Simulation summary

Calculations on a (100)-oriented surface of monoclinic MoTiGe2Si2 in C2 (4.2 Å film) with GGA-PBE yield an E_surf of 1.24 J m⁻².
With GGA-PBEsol, we obtain for the (10-10) surface of TiMoN2 in P-3m1 (7.4 Å film) an E_surf of 2.31 J m⁻².
Calculations on a (10-10)-oriented surface of trigonal GaAl2B3N3P3 in P31m (9.6 Å film) with PW91 (remark: doubtful: it includes the strain energy of another functional's geometry) yield an E_surf of 1.24 J m⁻².
With DFT-LDA, we obtain for the (110) surface of IrRhAl2 in P4/mmm (6.3 Å film) (remark: doubtful: it includes the strain energy of another functional's geometry) an E_surf of 2.30 J m⁻².
Calculations on a (110)-oriented surface of orthorhombic ZnBaF4 in Cmc21 (12.1 Å film) with PET-MAD-S 1.6 (machine-learned potential) yield an E_surf of 0.65 J m⁻².
With GGA-PBE, we obtain for the (110) surface of ZrNF in F-43m (7.3 Å film) (remark: doubtful: it includes the strain energy of another functional's geometry) an E_surf of 0.55 J m⁻².
Calculations on the (100) surface of RuCuAl4 in I422 (5.9 Å film) with PET-MAD-S 1.6 (machine-learned potential) yield an E_surf of 1.93 J m⁻².
Calculations on a (11-20)-oriented surface of trigonal Al2GaAsSb2 in P3m1 (6.4 Å film) with PET-OMat-S (machine-learned potential) yield an E_surf of 0.54 J m⁻².